Calculated properties

| formula | space group | theory | remark | energy relative to the Pmm2 ordering with 46% unlike pairs [meV atom⁻¹] |
|---|---|---|---|---|
| Pb3SnSeTe2S | No. 5 | HSE06 | doubtful: the cells may differ in a second way, such as a distortion that only some of them made, so their differences needn't come from the stated change | -4.686 |